First-principles data

| compound | symmetry | functional | remark | result |
|---|---|---|---|---|
| Ba₂ZnS₃(012) surface | Pnma | r²SCAN | - | surface energy 0.5 J/m² |
| Ag₂SiS₃(001) surface | P2₁/c | r2SCAN+rVV10 | - | semilocal electron affinity 3.84 eV; semilocal ionisation energy 5.67 eV |
| TiIrZn | P6₃/mmc | r²SCAN | the magnetic order is undecided | largest atomic moment 0.28 μB; magnetisation 0.09 T; size of the spin polarisation at Fermi level 12 %; lead of parallel spins over the best other order 2 meV per magnetic atom |
| Y₄CoSe₃ | P2/c | r²SCAN | - | net moment 0.0 μB per atom |